DFT results

## K2Li2SSe in P4mm
DFT (PBEsol) results
remark: doubtful
mh* (harmonic average over directions): 1.024 m0

## Zn4SSe2Te in Amm2
DFT-LDA results
mh* (harmonic average over directions): 0.207 m0
arithmetic mean of the Voigt and Reuss shear moduli: 30.59 GPa
modulus of elasticity (Hill average): 79.90 GPa
highest zone-center phonon frequency of the computed cell: 295.6 cm^-1
Poisson's ratio νH in the Hill approximation: 0.306
vL (polycrystal): 4.511 km s⁻¹

## sodium lanthanum titanate in R3
DFT (PBEsol) results
mh* (harmonic average over directions): 2.485 m0
arithmetic mean of the Voigt and Reuss shear moduli: 37.13 GPa
modulus of elasticity (Hill average): 103.1 GPa
C11: 287.0 GPa
C12: 134.9 GPa

## Na2CdSnTe4 in I-4
DFT (PBEsol) results
mh* (harmonic average over directions): 0.379 m0

## Pb5S4Se in C2/m
r2SCAN meta-GGA results
remark: doubtful
mh* (harmonic average over directions): 0.147 m0

## HfPt2S6 in C2/m
optB88-vdW results
mh* (harmonic average over directions): 1.427 m0

## CaGeK2O4 in I-4
BLYP+U results
remark: doubtful: it relaxed to a cell whose proportions differ from the given one's by over 8%
mh* (harmonic average over directions): 4.475 m0

## AuCuGa2O4 in P-6m2
WC results
remark: doubtful: the gap is so narrow that the bands may be inverted
mh* (harmonic average over directions): 0.483 m0

## HgPb2I2Cl2 in Cm
SOGGA11 results
mh* (harmonic average over directions): 0.530 m0

## AlBr5ClRb in P1
DFT (PBEsol) results
remark: doubtful
mh* (harmonic average over directions): 5.205 m0

## strontium metaniobate in Pbam
r2SCAN meta-GGA results
remark: doubtful
mh* (harmonic average over directions): 1.702 m0

## HgNa2SiTe4 in I-42m
MS2 results
mh* (harmonic average over directions): 0.911 m0

## InLiPtZr in F-43m
DFT (PBEsol) results
mh* (harmonic average over directions): 0.739 m0
arithmetic mean of the Voigt and Reuss shear moduli: 70.25 GPa
modulus of elasticity (Hill average): 179.4 GPa
C11: 189.0 GPa
C12: 106.4 GPa

## IrSiTa in F-43m
DFT (PBEsol) results
remark: doubtful
mh* (harmonic average over directions): 0.686 m0

## CuYTe2 in I-42d
HISS results
remark: doubtful
mh* (harmonic average over directions): 2.423 m0

## CsNaZnO2 in C2/c
optB88-vdW results
mh* (harmonic average over directions): 1.628 m0

## BrCd3Cl2Sb in Pm
r2SCAN meta-GGA results
mh* (harmonic average over directions): 0.267 m0
highest zone-center phonon frequency of the computed cell: 207.2 cm^-1
ΔE_mix vs. Pm Cd3SbBr3 and Pm Cd3SbCl3: -0.702 meV/atom

## C3Ge2Ti in P63mc
r2SCAN meta-GGA results
mh* (harmonic average over directions): 0.533 m0

## Pb5STe4 in R3m
DFT (PBEsol) results
remark: doubtful: the gap is so narrow that the bands may be inverted
mh* (harmonic average over directions): 0.664 m0

## BaLu2Se5Zn in I4/mcm
DFT (PBEsol) results
mh* (harmonic average over directions): 0.512 m0
arithmetic mean of the Voigt and Reuss shear moduli: 28.87 GPa
modulus of elasticity (Hill average): 75.02 GPa
C11: 92.06 GPa
C12: 50.41 GPa

## ClO3ScSe in P21/m
r2SCAN meta-GGA results
remark: doubtful
mh* (harmonic average over directions): 2.040 m0

## Sr2NF in Fd-3m
SOGGA11 results
remark: doubtful
mh* (harmonic average over directions): 5.232 m0

## Au2MgSnTe4 in I-4
HSE06 hybrid DFT results
remark: doubtful: the gap is so narrow that the bands may be inverted
mh* (harmonic average over directions): 0.079 m0

## BiGe2SbTe5 in Cm
MGGAC results
remark: doubtful: the gap is so narrow that the bands may be inverted
mh* (harmonic average over directions): 0.144 m0